orthorhombic ZrPbO$_3$ (space group Imma, orthorhombic), $\mathrm{Cu_{Pb}}$, 1 in every 8 substituted / r²SCAN / substitution energy: 3.6 eV
La2IrGe3 (space group P6/mmm), Ba substituting for La (next to 12 Ge), 1 in 8 / HSE / substitution energy: 1.4 eV